According to r2SCAN+U, K2NiPdF6 in No. 31 has a heat of formation of -2.40 eV/atom.
At the r2SCAN level, Sr2Mn2CuSb4 in No. 99 shows a heat of formation of -0.64 eV/atom.
At the r2SCAN+rVV10 level, Ba3In2O4Te2 in Amm2 shows a magnetization M of 0.00 μ_B/atom.
According to r2SCAN, KNaMnS6 in No. 146 has a magnetization M of 0.00 μ_B/atom.
At the r2SCAN+U level, Na5Mn4O10 in No. 1 shows an average volume per atom of 10.4 Å³/atom.
At the r2SCAN+rVV10 level, Na2MgCl4 in No. 122 shows a crystal density of 2.02 g/cc, a formation energy ΔEcp relative to the most competing phases of 58 meV atom⁻¹ and a cohesive energy of 3.46 eV/atom.
At the r2SCAN level, SrMn2As2 in No. 164 shows an average volume per atom of 23.2 Å³/atom.
At the r2SCAN level, Mn6Fe3Ga in I41md shows a formation energy ΔEcp relative to the most competing phases of 70 meV atom⁻¹ and a total density of states (TDOS) at EF of 0.54 per eV per atom.
According to vdW-DF-cx, LiSmS2 in P63mc (remark: 4f moments left out) has a magnetization M of 0.00 μ_B/atom.
At the r2SCAN+U level, Na2WTcO6 in No. 12 shows a magnetization M of 0.00 μ_B/atom.
At the r2SCAN level, Na5InO4 in No. 18 shows an average volume per atom of 14.5 Å³/atom.
According to r2SCAN, Dy2AuCd2Ge3 in No. 194 has an average volume per atom of 22.2 Å³/atom.
At the r2SCAN level, GdNi12B6 in No. 166 shows a maximum magnetic moment on an individual atom of 7.05 μB, a volume magnetization μ0M of 0.00 T, an unsigned degree of spin polarisation at EF of 0.0 % and a FM stabilisation energy against the most favourable competing order of -1 meV per magnetic atom.
According to r2SCAN, Cs4AgH3 in No. 221 has a r2SCAN high-frequency relative permittivity of 3.63.
At the PBE level, NiBeSi in No. 62 (no spin) shows a crystal density of 5.10 g/cc, a cohesive energy of 4.66 eV/atom and a total density of states (TDOS) at EF of 0.26 per eV per atom.
According to a study of an altermagnet's splitting in HSE06 (with r2SCAN+U's k-mesh correction), GdCrO3 in Pnma has a HSE06-calculated average altermagnetic (AM) splitting of opposite-spin bands of 0.025 eV.
At the r2SCAN level, Mn2CuBi2 in P-6m2 shows a magnetization M of 1.61 μ_B/atom.
At the PBE level, MoS3 (molybdenum(VI) sulfide) in No. 204 shows an average volume per atom of 18.6 Å³/atom.
According to r2SCAN, MnFe2S4 in No. 227 has a heat of formation of -0.66 eV/atom.
At the r2SCAN+rVV10 level, LiZnAuS2 in No. 49 shows an average volume per atom of 21.4 Å³/atom.
According to PBE, MnRh2N in No. 139 has a heat of formation of -0.02 eV/atom.
According to r2SCAN+rVV10, Rb2LiCrBr6 in No. 164 has a magnetization M of 0.00 μ_B/atom.
According to r2SCAN+rVV10, PtBrCl in R-3m has a crystal density of 6.85 g/cc, a formation energy ΔEcp relative to the most competing phases of 22 meV atom⁻¹ and a cohesive energy of 3.40 eV/atom.
At the r2SCAN+rVV10 level, AuAlTe2 in No. 72 shows a crystal density of 6.80 g/cc, a formation energy ΔEcp relative to the most competing phases of 6 meV atom⁻¹ and a cohesive energy of 3.48 eV/atom.